DFT results

r2SCAN ΔSCF on r2SCAN+rVV10 geometries run on bare, unpassivated (111) Cu2O, surface Cu atom (bonded to O, and to F of the adsorbate; 1.1 Å below the adsorbate-free surface's top heavy atom; one of 4 alike) beside reacted NF3 (split into NO (with O from the slab, with no bond to the surface) and 3 × F (on Cu)), coverage 0.81 × 10¹⁴ cm⁻² (remark: its lab check passed, but had no case like this; another termination may be more stable; the surface is metastable, as it has a lower form; includes a rearrangement of the slab; other products may be lower; less sure for a transition metal in a compound) finished: initial-state contribution to the Cu 2p3/2 core-level shift relative to the substrate peak = -0.19 eV